{"formula": "KBiS2 (11-20) surface", "sg": "P-3m1, no. 164", "case": "8.1 Å film", "xc": "HSE06", "mean distance to the nearest neighbour [Å]": 2.712, "distance between the film's outermost nuclei [Å]": 6.566, "shortest distance between two atoms [Å]": 2.540}
{"formula": "SrGe2 (11-20) surface", "sg": "R-3m, no. 166", "case": "4.1 Å film", "xc": "r²SCAN", "mean distance to the nearest neighbour [Å]": 2.625, "distance between the film's outermost nuclei [Å]": 2.252, "shortest distance between two atoms [Å]": 2.354}
{"formula": "Au4Ag3In2 (1 0 0) surface", "sg": "C2/m, no. 12", "case": "8.8 Å film", "xc": "r²SCAN", "mean distance to the nearest neighbour [Å]": 2.816, "distance between the film's outermost nuclei [Å]": 7.504, "shortest distance between two atoms [Å]": 2.760}
{"formula": "CuV2O6 (1 1 0) surface", "sg": "P-1, no. 2", "case": "12.8 Å film", "xc": "PBEsol", "mean distance to the nearest neighbour [Å]": 1.715, "distance between the film's outermost nuclei [Å]": 13.56, "shortest distance between two atoms [Å]": 1.586}
{"formula": "WTaAs3 (1 0 0) surface", "sg": "C2/m, no. 12", "case": "16.6 Å film", "xc": "r²SCAN", "mean distance to the nearest neighbour [Å]": 2.533, "distance between the film's outermost nuclei [Å]": 14.66, "shortest distance between two atoms [Å]": 2.478}
{"formula": "Zr4Ag (1 0 1) surface", "sg": "I4/mmm, no. 139", "case": "9.4 Å film", "xc": "PBEsol", "mean distance to the nearest neighbour [Å]": 2.983, "distance between the film's outermost nuclei [Å]": 8.409, "shortest distance between two atoms [Å]": 2.945}
{"formula": "ordered Ga0.75Al0.25P0.75Sb0.25 (11-20) surface", "sg": "R3m, no. 160", "case": "9.9 Å film", "xc": "HSE06", "mean distance to the nearest neighbour [Å]": 2.381, "distance between the film's outermost nuclei [Å]": 9.246, "shortest distance between two atoms [Å]": 2.312}
{"formula": "AgAlSe2", "sg": "R-3m", "case": "(11-20) surface, 7.4 Å film", "xc": "r²SCAN", "mean distance to the nearest neighbour [Å]": 2.448, "distance between the film's outermost nuclei [Å]": 6.966, "shortest distance between two atoms [Å]": 2.407}
{"formula": "V2Pt3Se5Te5", "sg": "Cm, no. 8", "case": "two-dimensional structure, 2 layers", "xc": "r²SCAN+D3(BJ)", "mean distance to the nearest neighbour [Å]": 2.524, "height between the outermost atoms [Å]": 9.424, "mean spacing of the layers [Å]": 5.938}
{"formula": "Lu2Ge2O7", "sg": "C2/m", "case": "(110) surface, 5.4 Å film", "xc": "HSE06", "mean distance to the nearest neighbour [Å]": 1.815, "distance between the film's outermost nuclei [Å]": 4.304, "shortest distance between two atoms [Å]": 1.728}
{"formula": "ZrTiN (0 0 1) surface", "sg": "C2/m, no. 12", "case": "9.9 Å film", "xc": "r²SCAN", "mean distance to the nearest neighbour [Å]": 2.117, "distance between the film's outermost nuclei [Å]": 7.564, "shortest distance between two atoms [Å]": 2.028}
{"formula": "RuCuZn2 (10-10) surface", "sg": "R-3m, no. 166", "case": "7.7 Å film", "xc": "r²SCAN", "mean distance to the nearest neighbour [Å]": 2.518, "distance between the film's outermost nuclei [Å]": 6.965, "shortest distance between two atoms [Å]": 2.442}
{"formula": "Sc3Ru3BP2 (10-10) surface", "sg": "P-62m, no. 189", "case": "22.6 Å film", "xc": "r²SCAN", "mean distance to the nearest neighbour [Å]": 2.444, "distance between the film's outermost nuclei [Å]": 21.28, "shortest distance between two atoms [Å]": 2.272}
{"formula": "ZrMo2Se4Te2", "sg": "Cm, no. 8", "case": "two-dimensional structure, 1 layer", "xc": "r²SCAN+D3(BJ)", "mean distance to the nearest neighbour [Å]": 2.598, "height between the outermost atoms [Å]": 3.624, "lattice constant a [Å]": 3.494, "lattice constant b [Å]": 18.10}
{"formula": "TaRuRhGe (1 0 0) surface", "sg": "I-4m2, no. 119", "case": "4.0 Å film", "xc": "r²SCAN", "mean distance to the nearest neighbour [Å]": 2.529, "distance between the film's outermost nuclei [Å]": 2.602, "shortest distance between two atoms [Å]": 2.506}
{"formula": "Sc3Rh (0 1 0) surface", "sg": "Pnma, no. 62", "case": "8.4 Å film", "xc": "r²SCAN", "mean distance to the nearest neighbour [Å]": 2.588, "distance between the film's outermost nuclei [Å]": 7.208, "shortest distance between two atoms [Å]": 2.531}
{"formula": "Ba2CdBi2", "sg": "Cmc21", "case": "(100) surface, 7.5 Å film", "xc": "HSE06", "mean distance to the nearest neighbour [Å]": 3.137, "distance between the film's outermost nuclei [Å]": 5.478, "shortest distance between two atoms [Å]": 2.870}
{"formula": "Ti2TaAl9", "sg": "C2/m", "case": "(100) surface, 6.8 Å film", "xc": "r²SCAN", "mean distance to the nearest neighbour [Å]": 2.678, "distance between the film's outermost nuclei [Å]": 4.879, "shortest distance between two atoms [Å]": 2.653}
{"formula": "Zr6PdIn", "sg": "I4/mmm", "case": "(100) surface, 6.6 Å film", "xc": "r²SCAN", "mean distance to the nearest neighbour [Å]": 2.964, "distance between the film's outermost nuclei [Å]": 4.594, "shortest distance between two atoms [Å]": 2.798}
{"formula": "Nb5In (1 1 0) surface", "sg": "P4/mmm, no. 123", "case": "4.8 Å film", "xc": "r²SCAN", "mean distance to the nearest neighbour [Å]": 2.677, "distance between the film's outermost nuclei [Å]": 3.645, "shortest distance between two atoms [Å]": 2.590}
{"formula": "LiBaBi (11-20) surface", "sg": "P6_3/mmc, no. 194", "case": "7.5 Å film", "xc": "HSE06", "mean distance to the nearest neighbour [Å]": 2.992, "distance between the film's outermost nuclei [Å]": 5.011, "shortest distance between two atoms [Å]": 2.670}
{"formula": "Co2Ge3 (0 1 0) surface", "sg": "C2/c, no. 15", "case": "9.9 Å film", "xc": "r²SCAN", "mean distance to the nearest neighbour [Å]": 2.251, "distance between the film's outermost nuclei [Å]": 8.030, "shortest distance between two atoms [Å]": 2.212}
{"formula": "ordered InP0.75As0.25 (11-20) surface", "sg": "R3m, no. 160", "case": "4.2 Å film", "xc": "HSE06", "mean distance to the nearest neighbour [Å]": 2.501, "distance between the film's outermost nuclei [Å]": 2.828, "shortest distance between two atoms [Å]": 2.482}
{"formula": "Ca2MgAu (1 1 0) surface", "sg": "P4/mmm, no. 123", "case": "5.1 Å film", "xc": "r²SCAN", "mean distance to the nearest neighbour [Å]": 3.000, "distance between the film's outermost nuclei [Å]": 2.783, "shortest distance between two atoms [Å]": 2.943}